Al3AsSb2 (space group P-4m2) by OFR2 → E_form -0.3 eV per atom
Hg2Cd4SeTe5 (space group P3m1) by PBEsol+D3(BJ) (remark: doubtful: it includes the strain energy of another functional's geometry) → E_form -0.2 eV per atom
Mo3C2 (space group R-3c) by vdW-DF3-opt2 → E_form -0.1 eV per atom [experiment: Mo3C2 (phase not stated): formation enthalpy = -64 kJ/mol]
half-Heusler NbIrGe by HSE06 hybrid DFT → E_form -0.8 eV per atom
RbAgH3 (space group I4/mmm) by DFT (PBEsol) → E_form 0.0 eV per atom
Mg4PdSn (space group I422) by DFT-LDA (remark: doubtful: it includes the strain energy of another functional's geometry) → E_form -0.3 eV per atom
Ag2PbBr4 (space group C2/m) by DFT (PBEsol) → E_form -0.6 eV per atom
Na2LiSb (space group F-43m) by vdW-DF-cx → E_form -0.5 eV per atom
Mg2CdHgTe4 (space group Pm) by HSE06 hybrid DFT → E_form -0.7 eV per atom
HfTaN (space group Pmn21) by r2SCAN meta-GGA → E_form -1.2 eV per atom
ferroelectric lithium metatantalate (space group R3c) by DFT (PBEsol) → E_form -2.8 eV per atom [experiment: formation enthalpy = -1419.2 kJ/mol (hexagonal, 298 K)]
SrAgSi3 (space group I4mm) by rSCAN (remark: doubtful: it includes the strain energy of another functional's geometry) → E_form -0.2 eV per atom
Cd4SeSPo2 (space group I-4) by BLYP+SOC (remark: doubtful: it includes the strain energy of another functional's geometry) → E_form -0.4 eV per atom
La3BiO3 (space group C2/m) by DFT (PBEsol) → E_form -2.8 eV per atom
InSbS4 (space group C2/m) by DFT (PBEsol) → E_form -0.3 eV per atom
Cu3Ge (tricopper germanide) (space group Pm-3m) by r²SCAN+SOC → E_form 0.0 eV per atom
Cd2Sn2P3Sb (space group C2) by HSE06 hybrid DFT → E_form -0.1 eV per atom
ScAuGaAl4 (space group P4/mmm) by PET-MAD-S 1.6 (machine-learned potential) → E_form -0.4 eV per atom
NbMo2Pt (space group P42/mmc) by r2SCAN meta-GGA → E_form -0.2 eV per atom
CoPtCu10 (space group C2/m) by PET-OMat-S (machine-learned potential) → E_form 0.0 eV per atom
HfTiTaN3 (space group I4mm) by HSE06 hybrid DFT (remark: doubtful: it includes the strain energy of another functional's geometry) → E_form -1.5 eV per atom
Hf2TaN2 (space group R-3m) by OFR2 → E_form -1.3 eV per atom
PbGe7 (space group Pmm2) by optB88-vdW (remark: doubtful: it includes the strain energy of another functional's geometry) → E_form 0.1 eV per atom
Sr4SiGeO8 (space group F222) by r²SCAN+D3(BJ)-ATM → E_form -3.0 eV per atom
TaNb2 (space group Cmmm) by r2SCAN meta-GGA → E_form 0.0 eV per atom
MgSn2 (space group R-3m) by DFT (PBEsol) → E_form -0.1 eV per atom
Ca2Ag2SeTeF2 (space group P4mm) by HSE06 hybrid DFT → E_form -2.1 eV per atom
Rb2ZnCl4 (rubidium zinc chloride) (space group I4/mmm) by r²SCAN+D3(BJ)-ATM → E_form -1.9 eV per atom
Li6PN (space group P-3m1), superlattice period 2 + 2 by PBEsol+D3(BJ) → E_form -0.5 eV per atom
In2AlAs2Bi (space group Imm2) by DFT-LDA → E_form -0.1 eV per atom
LaNaOSe (space group P4/nmm) by MS1 → E_form -2.4 eV per atom
BaCaCu2P2 (space group P-3m1) by DFT-LDA (remark: doubtful: it includes the strain energy of another functional's geometry) → E_form -0.9 eV per atom